DFT results

[r²SCAN+D3(BJ)] Sc6InS4 in P21/m, neutral interstitial indium (In_i), 44-atom cell, chemical potentials of the pure elements (remark: doubtful: it includes the strain energy of another functional's geometry): energy of formation = 3.20 eV
[HSE06 hybrid DFT] SrAg3Ga2 in P-1, neutral vacancy on the silver sublattice (VAg) (next to 5 Ag and 4 Ga), 24-atom cell, chemical potentials of the pure elements (remark: doubtful: it includes the strain energy of another functional's geometry): energy of formation = 0.60 eV